formula & case & theory & remark & mean length of the Ca atom's bonds to the host (in the top atomic layer (a covered site)) [Å] & average Ca bond length to host neighbours at a threefold surface-layer site [angstrom] & average Ca–host bond length for Ca in the third atomic layer [angstrom] & average calcium–host bond distance in the fifth atomic layer [angstrom] \\
\hline
H-passivated GaN(0001) & neutral Ca atom on Ga's site, H on three top atoms in four, 1.05 nm² cell & r2SCAN+rVV10 & includes a rearrangement of the surface; the polar slab has an unscreened field & 2.29 & 2.36 & 2.25 & 2.25 \\